Computed values

crystal & space group & case & functional & remark & magnetic moment per atom [μB per atom] \\
\hline
GdCuGe & P63/mmc & - & DFT (r2SCAN) & - & 2.36 \\
orthorhombic CrAs$_2$ & No. 34 & under 2.5 GPa pressure & DFT (r2SCAN) & - & 0.00 \\
Pu2SOCl2 & P-4m2 & - & DFT (r2SCAN) & - & 1.67 \\
Pt2NiAgCo8 & P2/m & - & HISS & - & 1.49 \\
cubic Ru$_2$FeAl & No. 225 & - & hybrid DFT (HSE06) & not the ground state & 0.80 \\
C14H22CuN4 & P-1 & at 0.5 GPa & HSE06+D3(BJ) & doubtful: the cell isn't fully relaxed & 0.02 \\
hexagonal Cu$_2$GaFeO$_4$ & No. 187 & +1.5% shear, axes [1$\bar{1}$00] and [0001] & DFT (r2SCAN) & - & 0.62 \\
LuCoGaO4 & Cm & at 6 GPa & hybrid DFT (HSE06) & - & 0.00 \\